Formula & System & Theory & Remark & Homogeneous-switching coercive field from the path's steepest slope, forward [MV/cm] & Theoretical intrinsic coercivity from the steepest slope of the polarization-reversal path, backward [MV/cm] \\
\hline
polar orthorhombic (Pca21) HfO2 with La on 6.25% of the cation sites and compensating vacancies on 1.56% of the O sites & (001) film, -2% biaxial strain, Hf30La2O63 SQS cell, homogeneous polarization switching via Pbcm with O crossing the cation planes & r²SCAN+rVV10 & this method missed its lab check; real films switch at far lower fields & 18.8 & 17.3 \\